First-principles data

Compound  System  Functional  Shortest bond from adsorbate Br to surface Ir [Å]
atomic Br adsorbed on Ir(111), with a quarter layer of O in fcc hollows (2×2)  coverage 0.98 per nm²  rev-vdW-DF2  2.44